DFT results

1. InGaZnO4 (R3m) with Ce on 25% of the Ga sites (3.1×10²¹ cm⁻³), crystal with Ga and Zn in separate layers, periodic array of neutral dopants, at the undoped r2SCAN lattice, no spin-orbit coupling: TASK on r2SCAN geometries (remark: not checked against measurements; dopant states pin the Fermi level, so the carrier count is an estimate) mean energy of the second-lowest minority-spin Ce f level in the conduction band (above the valence band edge) 4.79 eV, bottom of the second-lowest minority-spin Ce f level in the conduction band (above the valence band edge) 4.40 eV, top of the second-lowest minority-spin Ce f level in the conduction band (above the valence band edge) 5.49 eV, filling of the second-lowest minority-spin Ce f level in the conduction band 0.0 %, share on Ce of the second-lowest minority-spin Ce f level in the conduction band 92 %